## MoCr2Ni9 [P4/mmm]
r²SCAN results
4d orbital population per Mo atom (occupied states): 5.4
occupied Mo 4d band center relative to the Fermi level: -3.78 eV
3d orbital population per Cr atom (occupied states): 5.1
occupied Cr 3d band center relative to the Fermi level: -2.27 eV
3d orbital population per Ni atom (occupied states): 8.8
occupied Ni 3d band center relative to the Fermi level: -2.27 eV

## Ca3Ir4Ga4 [I-43m]
r²SCAN results
5d orbital population per Ir atom (occupied states): 8.2
occupied Ir 5d band center relative to the Fermi level: -2.69 eV
4s orbital population per Ga atom (occupied states): 1.4
occupied Ga 4s band center relative to the Fermi level: -6.70 eV
4p orbital population per Ga atom (occupied states): 2.5
occupied Ga 4p band center relative to the Fermi level: -2.83 eV

## SrLaFeSnO6 [Pc, monoclinic]
r2SCAN+U results
5d orbital population per La atom (occupied states): 1.2
normalized first moment of the occupied La 5d projected density of states about the VBM: -2.62 eV
4f orbital population per La atom (occupied states): 0.2
normalized first moment of the occupied La 4f projected density of states about the VBM: -1.80 eV
3d orbital population per Fe atom (occupied states): 5.6
normalized first moment of the occupied Fe 3d projected density of states about the VBM: -5.56 eV

## C10H18N2O8Zn [P2_1/c, monoclinic]
r2SCAN+rVV10 results
2p orbital population per C atom (occupied states): 2.6
normalized first moment of the occupied C 2p projected density of states about the VBM: -6.12 eV
2p orbital population per O atom (occupied states): 4.8
normalized first moment of the occupied O 2p projected density of states about the VBM: -4.57 eV

## CuTaO3 [Pnma, orthorhombic]
r²SCAN results
3d orbital population per Cu atom (occupied states): 9.7
normalized first moment of the occupied Cu 3d projected density of states about the VBM: -0.79 eV
5d orbital population per Ta atom (occupied states): 2.4
normalized first moment of the occupied Ta 5d projected density of states about the VBM: -6.17 eV
2p orbital population per O atom (occupied states): 5.0
normalized first moment of the occupied O 2p projected density of states about the VBM: -5.16 eV

## InGa7As8 [F-43m, cubic]
r²SCAN results
4s orbital population per As atom (occupied states): 1.4
normalized first moment of the occupied As 4s projected density of states about the VBM: -10.97 eV
4p orbital population per As atom (occupied states): 3.6
normalized first moment of the occupied As 4p projected density of states about the VBM: -3.00 eV

## Zr3TiNb3N8 [R-3m, rhombohedral]
r²SCAN results
4d orbital population per Zr atom (occupied states): 2.3
occupied Zr 4d band center relative to the Fermi level: -4.70 eV
3d orbital population per Ti atom (occupied states): 2.3
occupied Ti 3d band center relative to the Fermi level: -4.18 eV
4d orbital population per Nb atom (occupied states): 3.3
occupied Nb 4d band center relative to the Fermi level: -4.34 eV

## Sr2Pt4Zn5 [Fmmm, orthorhombic]
r²SCAN results
5d orbital population per Pt atom (occupied states): 9.4
occupied Pt 5d band center relative to the Fermi level: -3.03 eV
3d orbital population per Zn atom (occupied states): 10
occupied Zn 3d band center relative to the Fermi level: -7.37 eV

## Ho6Co2Ga [Immm]
r²SCAN results
4p orbital population per Ga atom (occupied states): 2.6
occupied Ga 4p band center relative to the Fermi level: -1.71 eV

## Cs3FeSe3 [Cmce, orthorhombic]
r2SCAN+rVV10 results
5p orbital population per Cs atom (occupied states): 6.0
normalized first moment of the occupied Cs 5p projected density of states about the VBM: -8.48 eV
3d orbital population per Fe atom (occupied states): 6.3
normalized first moment of the occupied Fe 3d projected density of states about the VBM: -3.57 eV
4p orbital population per Se atom (occupied states): 5.1
normalized first moment of the occupied Se 4p projected density of states about the VBM: -1.44 eV

## Sc4CoNi3 [P4/mmm, tetragonal]
r²SCAN results
3d orbital population per Sc atom (occupied states): 2.0
occupied Sc 3d band center relative to the Fermi level: -2.12 eV
3d orbital population per Co atom (occupied states): 7.9
occupied Co 3d band center relative to the Fermi level: -1.97 eV
3d orbital population per Ni atom (occupied states): 8.9
occupied Ni 3d band center relative to the Fermi level: -2.14 eV

## RaCr5Se8 [C2/m, monoclinic]
r²SCAN results
3d orbital population per Cr atom (occupied states): 4.7
occupied Cr 3d band center relative to the Fermi level: -2.80 eV
4p orbital population per Se atom (occupied states): 4.7
occupied Se 4p band center relative to the Fermi level: -3.66 eV

## La2Ru2Al3 [C2/m]
r²SCAN results
5d orbital population per La atom (occupied states): 2.2
occupied La 5d band center relative to the Fermi level: -2.30 eV
4f orbital population per La atom (occupied states): 0.2
occupied La 4f band center relative to the Fermi level: -1.43 eV
4d orbital population per Ru atom (occupied states): 7.6
occupied Ru 4d band center relative to the Fermi level: -2.06 eV

## Gd2HfN3 [P-3m1, trigonal]
r²SCAN results
5d orbital population per Gd atom (occupied states): 1.6
occupied Gd 5d band center relative to the Fermi level: -3.55 eV
4f orbital population per Gd atom (occupied states): 7.1
occupied Gd 4f band center relative to the Fermi level: -4.79 eV
5d orbital population per Hf atom (occupied states): 2.1
occupied Hf 5d band center relative to the Fermi level: -4.44 eV

## Rh5Zn3 [Cmmm]
r²SCAN results
4d orbital population per Rh atom (occupied states): 8.5
occupied Rh 4d band center relative to the Fermi level: -2.35 eV
3d orbital population per Zn atom (occupied states): 10
occupied Zn 3d band center relative to the Fermi level: -6.84 eV

## Sm2Ti2O5S2 [I4/mmm, tetragonal]
r²SCAN results
5d orbital population per Sm atom (occupied states): 1.6
normalized first moment of the occupied Sm 5d projected density of states about the VBM: -3.51 eV
3d orbital population per Ti atom (occupied states): 2.0
normalized first moment of the occupied Ti 3d projected density of states about the VBM: -4.74 eV
2p orbital population per O atom (occupied states): 4.9
normalized first moment of the occupied O 2p projected density of states about the VBM: -3.91 eV

## YAuGa5 [P4/mmm]
r²SCAN results
4d orbital population per Y atom (occupied states): 2.4
occupied Y 4d band center relative to the Fermi level: -3.23 eV
5d orbital population per Au atom (occupied states): 9.4
occupied Au 5d band center relative to the Fermi level: -6.22 eV
4s orbital population per Ga atom (occupied states): 1.2
occupied Ga 4s band center relative to the Fermi level: -6.44 eV

## RbAgBiF5 [C2/c, monoclinic]
r²SCAN results
4p orbital population per Rb atom (occupied states): 6.0
normalized first moment of the occupied Rb 4p projected density of states about the VBM: -9.20 eV
4d orbital population per Ag atom (occupied states): 9.9
normalized first moment of the occupied Ag 4d projected density of states about the VBM: -1.04 eV
6s orbital population per Bi atom (occupied states): 1.9
normalized first moment of the occupied Bi 6s projected density of states about the VBM: -8.13 eV

## CsTaSiS5 [P-1]
r2SCAN+rVV10 results
5p orbital population per Cs atom (occupied states): 6.0
normalized first moment of the occupied Cs 5p projected density of states about the VBM: -7.16 eV
5d orbital population per Ta atom (occupied states): 3.5
3p orbital population per Si atom (occupied states): 2.2
3p orbital population per S atom (occupied states): 4.6
normalized first moment of the occupied S 3p projected density of states about the VBM: -2.12 eV

## Zr2Rh2Ga [Immm]
r²SCAN results
4d orbital population per Zr atom (occupied states): 2.9
occupied Zr 4d band center relative to the Fermi level: -2.42 eV
4d orbital population per Rh atom (occupied states): 8.3
occupied Rh 4d band center relative to the Fermi level: -3.06 eV
4s orbital population per Ga atom (occupied states): 1.2
occupied Ga 4s band center relative to the Fermi level: -7.19 eV

## BaIr2GeB [I4mm]
r²SCAN results
4p orbital population per Ge atom (occupied states): 3.0
occupied Ge 4p band center relative to the Fermi level: -3.63 eV
2p orbital population per B atom (occupied states): 2.6
occupied B 2p band center relative to the Fermi level: -4.13 eV

## Ba2AgSn7 [P-4m2, tetragonal]
r²SCAN results
5p orbital population per Sn atom (occupied states): 2.9
occupied Sn 5p band center relative to the Fermi level: -3.02 eV

## V2Ni3Rh3 [Pmmm, orthorhombic]
r²SCAN results
3d orbital population per V atom (occupied states): 3.8
occupied V 3d band center relative to the Fermi level: -2.75 eV
3d orbital population per Ni atom (occupied states): 8.8
occupied Ni 3d band center relative to the Fermi level: -2.25 eV
4d orbital population per Rh atom (occupied states): 8.3
occupied Rh 4d band center relative to the Fermi level: -3.47 eV

## LaCo6Ga6 [Immm]
r²SCAN results
4s orbital population per Ga atom (occupied states): 1.1
occupied Ga 4s band center relative to the Fermi level: -6.71 eV
4p orbital population per Ga atom (occupied states): 2.3
occupied Ga 4p band center relative to the Fermi level: -3.86 eV